Simulation summary

At the DFT-HSE06 level, the (11-20) surface of KScO2 (P63/mmc) (8.0 Å film) shows an electron affinity (EA) of 0.73 eV. At the DFT-PBEsol level, a 2D sheet of InCl3 (indium(III) chloride) shows an electron affinity (EA) of 4.15 eV. At the HSEsol level, a 2D sheet of TlOCl (thallium oxychloride) (Pmmn) (2-layer-thick film) shows an electron affinity (EA) of 6.33 eV. At the optPBE-vdW level, a 2D sheet of Cu2MoSe4 (I-42m) (layer number N = 1) shows an electron affinity (EA) of 4.44 eV. According to HISS, the (11-20) Zn3S2Te surface (P3m1) (film thickness 5.9 Å) has an electron affinity (EA) of 3.19 eV. At the HSEsol level, the (11-20) ordered Cd0.6Hg0.4Se surface (R3m) (film thickness 8.6 Å) shows an electron affinity (EA) of 4.39 eV. At the r2SCAN+D3(BJ)+SOC level, a sheet of Sn4PtS9Se (Cm) (1 layer) (remark: doubtful) shows an electron affinity (EA) of 4.92 eV. According to r2SCAN+D3(BJ)-ATM, the (010) LaTaN2O surface (P2_1/m) (film thickness 5.8 Å) has an electron affinity (EA) of 1.68 eV. According to WC, a neutral Se vacancy in a sheet of BSe (36-atom cell) has an electron affinity (EA) of 3.86 eV. At the DFT-r2SCAN level, the (11-20) surface of KAcSeTe (R3m) (9.3 Å film) shows an electron affinity (EA) of 2.06 eV. At the DFT (LDA) level, a 2D sheet of ordered In0.25Ga0.75Se0.75S0.25 (Pm) (layer number N = 1) shows an electron affinity (EA) of 4.19 eV. According to DFT-HSE06, the (001) surface of CaLaAgTe3 (P21/m) (9.5 Å film) has an electron affinity (EA) of 3.82 eV. At the DFT-r2SCAN level, the (100) surface of EuHBr (P4/nmm) (4.1 Å film) shows an electron affinity (EA) of 2.73 eV. At the HSE12s+SOC level, the (100) Sr2HfS4 surface (Pbam) (film thickness 18.2 Å) shows an electron affinity (EA) of 3.33 eV. At the DFT-r2SCAN level, the (11-20) surface of YCuS2 (P3m1) (3.9 Å film) shows an electron affinity (EA) of 2.73 eV. According to DFT (LDA), the (110) baddeleyite-type TaNO surface (film thickness 10.5 Å) has an electron affinity (EA) of 3.81 eV. According to HISS, the (311) surface plane of Li2O (lithium oxide) (Fm-3m) (film thickness 18.0 Å) has an electron affinity (EA) of 1.08 eV. According to DFT-PBEsol, a neutral Se-on-S antisite (site 1 of 9) in a sheet of W2Mo3S9Se (30-atom cell) (remark: doubtful) has an electron affinity (EA) of 3.83 eV. At the DFT-PBEsol level, a neutral missing Br atom (next to 3 Ca) in a sheet of Ca2MnBr6 (27-atom supercell) (remark: doubtful) shows an electron affinity (EA) of 3.58 eV. At the DFT-PBEsol level, the (100) ordered In0.8Ga0.2As surface (I-4m2) (film thickness 4.2 Å) shows an electron affinity (EA) of 3.97 eV. According to AM05, the (10-11) CaMg2P2O8 surface (P-3) (film thickness 7.7 Å) has an electron affinity (EA) of 1.58 eV. According to WC, the (001) surface of orthorhombic LaYO3 (Pnma) (8.8 Å film) has an electron affinity (EA) of 1.59 eV. At the DFT-HSE06 level, the (010) surface of Cd2HgO3 (Imm2) (21.7 Å film) shows an electron affinity (EA) of 5.67 eV. According to HISS, a 2D sheet of CuC4N2H4Cl2 (C2/m) (3-layer-thick film) has an electron affinity (EA) of 3.81 eV.